compound, symmetry, method, density [g/cm³], energy above competing phases [meV/atom], cohesive energy [eV/atom]
NaCa3RuO6, R-3c, r²SCAN, 4.15, -28, 5.25